Calculated properties

[optB88-vdW] (11-20)-oriented Cu1 Mg6 Pd2 surface (P-3m1), thickness t = 6.9 Å (remark: doubtful: it includes the strain energy of another functional's geometry): surface energy = 0.90 J/m²
[BLYP] PbCO2Cl (C2/m), (110) surface, 8.3 Å film (remark: doubtful: it includes the strain energy of another functional's geometry): surface energy = 0.04 J/m²
[HSE06] (001)-oriented Al3 Ga1 Ge2 W3 surface (C2), thickness t = 13.3 Å (remark: doubtful: it includes the strain energy of another functional's geometry): surface energy = 2.12 J/m²
[r²SCAN+rVV10] Cr3Ru (P4/mmm), (110) surface, 4.0 Å film (remark: doubtful: it includes the strain energy of another functional's geometry): surface energy = 3.73 J/m²
[PBEsol] CaIrIn2 (Cmcm), (001) surface, 8.0 Å film: surface energy = 1.09 J/m²
[HISS+SOC] (010)-oriented Cd2 Hg1 O3 surface (Imm2), thickness t = 5.4 Å (remark: doubtful: it includes the strain energy of another functional's geometry): surface energy = 0.85 J/m²
[HSE06] (100)-oriented Mg1 Ni1 Rh2 surface (I-4m2), thickness t = 5.6 Å (remark: doubtful: it includes the strain energy of another functional's geometry): surface energy = 1.95 J/m²
[HSE06] (001)-oriented Bi1 Cu1 S3 Sr1 surface (P21/m), thickness t = 8.4 Å (remark: doubtful: it includes the strain energy of another functional's geometry): surface energy = 0.30 J/m²
[HSE06] (100)-oriented Ba2 Ca3 Sr2 surface (P-1), thickness t = 7.7 Å (remark: doubtful: it includes the strain energy of another functional's geometry): surface energy = 0.42 J/m²
[PET-OMAD-S (machine-learned potential)] (11-20)-oriented Al3 As3 In1 P1 surface (R3m), thickness t = 6.1 Å: surface energy = 0.79 J/m²
[PBEsol] Li5NBr2 (Immm), (010) surface, 14.9 Å film: surface energy = 0.40 J/m²
[LDA] RhAsTe (P213), (001) surface, 15.4 Å film (remark: doubtful: it includes the strain energy of another functional's geometry): surface energy = 1.15 J/m²